With LC-ωPBE-D3(BJ)/SMD//B3LYP-D4, we obtain for water-induced Sc–N bond scission in aqueous ScF2(H2O)-NHSc(OH)2(H2O) (a molecular model of ScN) (hydrolysis pathway, in pure water, 3 extra water molecules treated explicitly) (remark: this method missed its lab check; includes the metal's uptake of water; the metal may hold too few waters; forms with a further bridge, which can be much lower, were left out) a reactant-complex free energy at 25 °C, referenced to the free reactants of -72.6 kJ/mol, a G_rel(TS) referenced to separated reactants, Sc-N bond cleavage plus H transfer, 25 °C of -27.0 kJ/mol and a relative Gibbs energy of the post-reaction complex (25 °C, separated reactants as zero) of -139.6 kJ/mol.

With rev-vdW-DF2, we obtain for the reaction MoH2* → MoH* + H* on Mo/Si-terminated tetragonal MoSi2(110) (remark: this method puts whole depositions too far uphill) a reaction energy with each species adsorbed separately of 0.77 eV.

With r²SCAN, we obtain for an In atom (bonded to 5 O; 3.38 Å from the defect) at an O vacancy with one H 2.5 Å away (charge -1; as H on metal; the missing O was bonded to 1 In and 3 Zn; the metals nearest to the vacant site are In at 1.6 Å, Zn at 1.8 Å, Zn at 1.8 Å, Zn at 2.1 Å and In at 3.4 Å) in amorphous oxide of In and Zn in the atomic ratio 1:2 (remark: such values missed their lab check, which had only other elements; a learned potential made the glass; it may ionize in a larger cell; metals trap two of the electrons, and in HSE06 such forms are almost never as stable as charge +1) a C_Q (e²qQ/h) of ¹¹⁵In of -265 MHz and an electric-field-gradient (EFG) asymmetry η of 0.68.

Calculations on an individual tin adatom on the surface of monolayer 1T-SnS2 with HSE06//r²SCAN+rVV10 (remark: the same calculation in r2SCAN+rVV10 missed its lab check on barriers; the program warned about an electronic state; may depend on the cell and k-mesh) yield an activation energy for adatom hopping along the easiest direction of 0.243 eV.

Calculations on V_Al near the SiO2/Al0.25Ga0.75N interface on the polar faces of Al0.25Ga0.75N (3.1 Å into the Al0.25Ga0.75N from interface 1, the metal face, (0001), of Al0.25Ga0.75N against SiO2, at a site bonded to 4 N, Fermi level at the VBM of Al0.25Ga0.75N, against fcc Al) with r²SCAN (remark: one site in one model; not converged with the cell's size; not checked against measurements) yield a ΔE_f, charge state -2 of 10.93 eV.

With r²SCAN, we obtain for one impact of a neutral 5 eV H atom on rearranged form of bare β-Si3N4(0001) (incident along the normal, on a line that passes 1.78 Å from N 0.8 Å below the top and 0.46 Å from Si 1.9 Å below the top, slab at 0 K, at the moment of the greatest force on the projectile) (remark: not checked against measurements; one trajectory, not a mean) a potential energy with respect to the substrate at rest and the projectile at infinite separation of 4.15 eV.

Calculations on Al_Y–H_i in cubic yttrium sesquioxide (charge state +2, total spin 1/2, Y site with CN = 6 (avg. Y–O 2.28 Å), point group ≈ C1) with HSE yield a net unpaired spin on all aluminum atoms combined of -0.01 electrons, a net unpaired spin on all hydrogen atoms combined of 0.00 electrons, a net unpaired spin on all oxygen atoms combined of 1.03 electrons and a net unpaired spin on all yttrium atoms combined of -0.03 electrons.

With PBEsol ΔSCF on r²SCAN+rVV10 geometries, we obtain for a Cl atom (in Cl3Si; bonded to Si; one of 2 alike) of reacted SiCl4 (split into Cl3Si (on S and Zn) and Cl (on Zn)) on bare zinc-blende ZnS(110) (surface coverage 0.82 nm⁻²) (remark: not checked against measurements; other products may be lower) a Cl 2p3/2 core-level shift (CLS) from the line of Cl bound to Si in gas-phase SiCl4 of -1.64 eV.

Calculations on interstitial C at the Σ7 (321)[-111] symmetric tilt grain boundary in bcc W (one C atom per 0.38 nm² of GB area, tension normal to the GB at 0 K, lateral lattice parameters fixed, 60-site bicrystal, minimum width 5.5 Å, GB spacing 13 Å) with r²SCAN (remark: not checked against measurements; usually a few % past an instability) yield a theoretical strength σ_th (maximum normal stress in tension) of 33.6 GPa.

With r²SCAN+rVV10//rev-vdW-DF2, we obtain for AlI3 adsorbate on Al/Ni-terminated NiAl(110) with a preadsorbed Me-amd density of 3.0 nm⁻² (1.64 nm² cell, Me-amd: N,N'-dimethylacetamidinate) (remark: the same calculation in rev-vdW-DF2 missed its lab check on clean surfaces; a pose with a barely broken bond is lower; an adsorbed state may be short-lived; it may split as it lands; the clean surface's cell may differ in width; it binds differently on the clean surface) a change in adsorption energy relative to the clean surface (positive = weaker binding) of 1.62 eV.

With RPBE//rev-vdW-DF2, we obtain for CH adsorbed on Rh(100) (remark: the same calculation in rev-vdW-DF2 missed its lab check) a formation energy (reference species: CH4(g), H2(g)) of 0.75 eV.

With HSE, we obtain for S_O–Sn_Si in alpha-quartz silicon(IV) oxide (space group P3221) (spin-1/2 center with charge +1 and roughly C1 symmetry) a net unpaired spin on all oxygen atoms combined of 0.16 electrons, a net unpaired spin on all sulfur atoms combined of 0.85 electrons, a net unpaired spin on all silicon atoms combined of 0.00 electrons and a net unpaired spin on all tin atoms combined of -0.01 electrons.

With PBEsol ΔSCF on r²SCAN+rVV10 geometries, we obtain for a C atom (in CH3; bonded to 3 H, and to Si of the surface) of reacted AlMe2Cl (split into CH3AlCl2 (with Cl from the slab, on Cl) and CH3 (on Si)) on Si0.5Ge0.5(100)-(2×1), with one Cl on each dimer atom (coverage 0.82 per nm²) (remark: not checked against measurements; one random arrangement of the alloy; other products may be lower) a C 1s BE shift from the vapor-phase Me2AlCl value for C with bonds to 3 H and Al of -1.03 eV.

With HSE, we obtain for Ru_i in tetragonal ordered Mg0.5Zn0.5Se (space group P-4m2) (atomically ordered alloy) (remark: a lower state may be missing; this method missed its lab check on levels) a PL band width W(300 K) for electron capture by the +2 state of 0.41 eV.

With optB88-vdW//rev-vdW-DF2, we obtain for RuH(PF3)* → Ru(PF3)* + H* on Al/Ru-terminated RuAl(110) (remark: this method puts whole depositions too far uphill; a ligand is bound by another atom than usual) a reaction energy with each species adsorbed separately of 0.29 eV.

With GGA-PBEsol, we obtain for polar orthorhombic (Pca21) Hf0.5Zr0.5O2 with Al on 6.25% of the cation sites, Ti on 3.12% of the cation sites and compensating vacancies on 1.56% of the O sites (stress-free, one quasi-random Zr15Hf14Al2TiO63 cell, single domain, axis 1 the long one and 3 along the polarization as counted from fluorite) (remark: not checked against measurements) a film piezoelectric modulus d33,f under substrate clamping, along c of -3.64 pm/V.